Simulation summary

Q: What does ωB97M-V/C-PCM//B3LYP-D4 give for the aqueous reaction HF + SiH2Br(SiH3) → HBr + SiH2F(SiH3) (undissociated molecules at 1 mol/L in pure water, no explicit solvent) (remark: checked against only a few measurements)?
A: The G(products) − G(reactants) at 25 °C is -24.1 kJ/mol.

Task: estimate the rev-vdW-DF2//r²SCAN+rVV10 result for the reaction H(g) + Cl* → HCl(g) (abstraction by a radical) at a surface Si atom on Cl-terminated Si0.75Ge0.25(001)-(2×1) at the in-plane lattice parameter of Si (−1.0% strain) (cell cross-section 2.36 nm² parallel to the surface) (remark: r2SCAN+rVV10 missed its lab check on barriers; one random arrangement of the alloy).
Answer: activation energy with respect to the adsorbed reactant 0.14 eV, apparent activation energy (TS relative to the separated reactants) 0.07 eV, Ea,rev (from adsorbed products) 0.86 eV and overall activation energy, largest rise from any state to a later one, with desorption included 0.28 eV

Task: estimate the ωB97M-V//ωB97X-D3(BJ) result for the gas-phase ion-pair formation e⁻ + AsHEt → AsEt⁺ + H⁻ + e⁻ (remark: not checked against measurements).
Answer: thermodynamic energy threshold E_thr at 0 K 10.48 eV

Task: estimate the r2SCAN result for Ga at the fcc Al Σ5 (210)[001] symmetric tilt GB (0.89 nm² per solute atom) (remark: only its sign was checked against measurements).
Answer: Rice-Wang change in cleavage work per impurity atom (negative when embrittling), impurity at its minimum-energy site on either cleaved surface -0.27 eV and solute-induced change in work of separation, with the solute at its most stable site on either fracture surface -0.05 J/m^2

Q: What does LDA give for monoclinic (P21/c) HfO2 with Ce on 6.25% of the cation sites (clamped to the polar phase's (111) plane at +3% biaxial strain, in its own lowest orientation, one quasi-random Hf30Ce2O64 cell) (remark: not checked against measurements)?
A: The relative energy (polar Pca2_1 film = 0) is -46.0 meV per formula unit.

Task: estimate the ωB97M-V//ωB97X-D3(BJ) result for the gas-phase dissociation PhCOOH⁻ → C7H5O (SMILES O=[C]c1ccccc1) + OH⁻ (parent molecule: benzoic acid) (remark: not checked against measurements).
Answer: D(0 K) 3.12 eV

Q: What does LC-ωPBE-D3(BJ)/SMD//B3LYP-D4 give for the aqueous cleavage of the Si-N bond of Si(OH)-NH at a corner of the cage Si4(NH)6, whose other corners bear H (a cluster model of silicon nitride) by water (3 further explicit waters, in pure water, direct path with no adduct) (remark: this method missed its lab check)?
A: The reactant-complex free energy at 25 °C, referenced to the free reactants is 3.6 kJ/mol, the G(TS) − G(separated reactants) at 25 °C for forming Si-O and breaking Si-N is 55.2 kJ/mol and the ΔGPC relative to isolated reactants (T = 25 °C) is -86.6 kJ/mol.

Q: What does PBEsol give for Co substituting for Al in tetragonal titanium trialuminide [I4/mmm] (Al 4d site, D0_22 structure) (remark: not checked against measurements; it's magnetic in only some functionals)?
A: The relative formation energy of Co (most stable site = 0) under extreme Al-rich conditions, at which a native defect forms at no energy cost is 1.75 eV, the relative formation energy of Co (most stable site = 0) under extreme Ti-rich conditions, at which a native defect forms at no energy cost is 0.00 eV and the ΔEf relative to the most stable Co site (midpoint chemical potentials) is 0.50 eV.

Q: What does LAK on r²SCAN geometries give for a Zn atom (bonded to 4 O; to 5 O without the defect; 3.90 Å from the defect) at an O vacancy holding two H (charge +2; as one H on metal and a hydroxyl; the missing O was bonded to 2 Ga and 1 Zn; nearest metals Ga at 1.4 Å, Zn at 1.9 Å, Ga at 2.3 Å, Zn at 3.6 Å and Zn at 3.6 Å) in amorphous ternary oxide containing gallium and zinc in a mole ratio of 1 to 5 (remark: such values missed their lab check; a learned potential made the glass; includes a lasting rearrangement of the glass)?
A: The C_Q (e²qQ/h) of ⁶⁷Zn is 25.5 MHz.

Q: What does r²SCAN on r²SCAN+rVV10 geometries give for an F atom (bonded to Si, and to Zn of the surface) of intact adsorbed SiF4 on InGaZnO4 (amorphous, bare surface) (θ = 0.86 nm⁻²) (remark: one small patch, and a learned potential made the glass)?
A: The initial-state Bader charge of F (no core hole) is -0.81 e, the final-state Bader charge of F, including the core-hole charge is -0.03 e and the ΔN_Bader of the adsorbate (core-hole state minus ground state, overestimates charge transfer) is 0.20.

Task: estimate the r2SCAN result for Ti substituting for Si in 4H-silicon carbide (4H host, defect of charge 0 at the Si site having 4 C atoms between 1.88 and 1.89 Å away).
Answer: mean Bader charge on 4 C atoms at 2.0 Å from the defect centre -2.51 e, mean Bader charge on 10 Si atoms at 3.1 Å from the defect centre 2.74 e, atoms-in-molecules (AIM) charge of one carbon atom 3.1 Å from the defect's center -2.73 e, mean Bader charge on 2 C atoms at 3.6 Å from the defect centre -2.73 e and atoms-in-molecules (AIM) charge of one silicon atom 5.0 Å from the defect's center 2.73 e

Q: What does scalar-relativistic r²SCAN give for an isolated system of one neutral oxygen atom and one neutral manganese atom (lowest state found, positive when the dipole vector (− to +) points toward Mn)?
A: The μ at 0.125 Å separation is -0.29 D, the μ at 0.15 Å separation is 0.10 D, the μ at 0.2 Å separation is -0.28 D, the μ at 0.25 Å separation is 0.50 D, the μ at 0.3 Å separation is 0.45 D and the μ at 0.35 Å separation is -0.01 D.

Task: estimate the scalar-relativistic MP2 result for an isolated Sn⁰–Sn⁰ atom pair (state: lowest found, energy reference: free atoms) (remark: not checked against measurements).
Answer: energy relative to the separated atoms at R = 0.9 Å 455.4 eV, energy relative to the separated atoms at R = 1 Å 288.3 eV, energy relative to the separated atoms at R = 1.1 Å 182.0 eV, energy relative to the separated atoms at R = 1.2 Å 115.3 eV, energy relative to the separated atoms at R = 1.3 Å 73.52 eV and energy relative to the separated atoms at R = 1.4 Å 47.12 eV

Task: estimate the r²SCAN+rVV10 with HSE06 band edges result for Sn substituting for In in zinc-blende indium phosphide (using elemental reference phases for the atomic chemical potentials) (remark: not checked against measurements).
Answer: formation energy with the Fermi level at midgap 0.50 eV and most stable charge state with the Fermi level at midgap 1 e

Task: estimate the r2SCAN result for a Ga atom (bonded to 4 O; 3.70 Å from the defect) at interstitial H (charge -1; as H on metal; nearest metals Ga at 1.7 Å, In at 2.0 Å, Ga at 2.7 Å, In at 3.3 Å and In at 3.3 Å) in amorphous ternary oxide containing indium and gallium in a mole ratio of 1 to 1 (remark: such values missed their lab check; a learned potential made the glass; usually not the lowest form at this charge; the sign means little, as η is near 1).
Answer: ⁷¹Ga NMR quadrupolar coupling parameter C_Q 12.5 MHz and quadrupolar asymmetry 0.90

Task: estimate the RPBE ΔSCF on r²SCAN+rVV10 geometries result for a C atom (bonded to 3 H and Si; C-Si 1.90 Å) of intact adsorbed SiMe4 on Ru(0001)-p(2×2)-O (θ = 1/4, hcp sites) (θ = 0.99 nm⁻²) (remark: not checked against measurements).
Answer: core-level C 1s binding-energy shift (relative to C bonded to 3 H and Si in gaseous SiMe4, after adding the adsorbate-free surface's work function) -1.18 eV